Within PBEsol on HSE06 geometries, a Be–C defect pair (Be$_{B}$–C$_{N}$) in zincblende boron nitride (charge -1, spin 1/2, about C3v symmetry, nucleus: B with 4 N at 1.53 to 1.58 Å, 4.08 Å from the atom with the most spin, mean of 3 alike) is found to have a ¹¹B Fermi contact term A$_{iso}$ of 3.70 MHz, a dipolar hyperfine coupling T of ¹¹B (A∥ = a$_{iso}$ + 2T) of 1.07 MHz, a ¹¹B quadrupolar coupling constant C$_Q$ of -0.40 MHz and a net spin within the atom's Voronoi cell of 0.007 electrons.